## gaseous tetraethoxotitanium (Ti(OEt)4), O atom (bonded to C and Ti; one of 4 alike), free molecule
RPBE ΔSCF on r2SCAN+rVV10 geometries results
core-level O 1s binding energy (from the vacuum level, calibrated to one measured line): 536.45 eV
core-level O 1s binding-energy shift (relative to O bonded to 2 H in gaseous H2O): -3.45 eV

## non-crystalline Al2O3 with 7.2 F atoms per square nanometre, ligand transfer F* + AlH(CH3)2 → H* + AlF(CH3)2, which hands H to a top Al atom (originally bonded to 2 O and 2 F), surface area of 1.11 nm² per cell
r2SCAN+rVV10 results
remark: one patch of a glass that a learned potential made; the surface is metastable, as it has a lower form
zero-point correction to the adsorption energy before reaction: 0.14 eV
zero-point correction to the reaction energy (from the separated reactants to the separated products): 0.02 eV

## porous organosilicate glass (SiCOH) with two methyl groups to three Si (modelled as Si27C18O45H54), reaction Si-O + HBr → Si-Br + H-O of one molecule with one Si-O bond, at one 1.64 Å bond picked for a low transition state, with the attacked Si bonded to 3 O and 1 C, and the leaving O to 2 Si at an angle of 133° to the bond
PBE0-D3(BJ) on r2SCAN+rVV10 geometries results
remark: barely checked against measurements; the glass is a bond-switching model; probably about 0.2 eV too low, to judge by coupled cluster on molecules
transition-state energy (relative to the free gas and the empty glass): 0.84 eV
activation barrier (from the molecule's lowest state beside the bond): 1.27 eV

## a free-standing (101) film of 4 cation layers cut from tetragonal (P42/nmc) ZrO2, indexed on a 3.6 × 3.6 × 5.2 Å cell, bare
r2SCAN+rVV10 results
remark: the same calculation in HSE06 missed its lab check; the k-mesh can miss a band edge
ionisation energy (from the bulk band edge, mean of both faces): 7.60 eV

## anatase-phase TiO2 in which tin replaces 1 of the titanium atoms in 8 formula units, (101) film at -2% biaxial strain, space group Cm, the ideal anatase cell's axes
DFT (PBEsol) results
remark: the same calculation in PBEsol on the r2SCAN+rVV10 structure missed its lab check
optical permittivity along a: 6.19
optical permittivity along b: 6.49
optical permittivity along c: 5.86

## clean Si(100)-p(2×2) with buckled dimers, Co atom (bonded to 6 C, and to Si of the surface) of intact adsorbed CoCp(CO)2, coverage = 0.85/nm2
HSE06 ΔSCF on r2SCAN+rVV10 geometries results
remark: its lab check passed, but had no case like this; partly dissociated, with a bond stretched by over 18%; its calibration, in a metal, may not carry over; less sure, as electrons probably drifted into a level that the hole pulls down; less sure for a transition metal in a compound
core-level Co 2p3/2 binding energy (from the vacuum level of the adsorbate-free surface, calibrated to one measured line): 786.23 eV

## reaction IrH(PF3)4(g) → 1/3 Ir2P(s) + 1/3 Ir(s) + 11/3 PF3(g) + HF(g)
r2SCAN+rVV10//rev-vdW-DF2 results
remark: this method missed its lab check, putting depositions too far uphill
electronic reaction energy: 3.01 eV
reaction free energy with each gas at 1 bar (200 °C): 0.07 eV
reaction free energy with each gas at 1 bar (300 °C): -0.49 eV
reaction free energy with each gas at 1 bar (400 °C): -1.05 eV

## HfCp(NMe2)3 adsorbed on hydroxylated rutile SnO2(110), with 4.7 terminal OH and 4.7 bridging OH per nm², non-dissociative adsorption, θ = 0.78 nm⁻²
r2SCAN+rVV10 results
remark: the gap nearly closes, so it's sensitive to the cell and method; at best metastable, as a reacted form is lower in r2SCAN+rVV10
net Bader charge on the adsorbate: 0.10 e
vacuum level shift on adsorption: -0.54 eV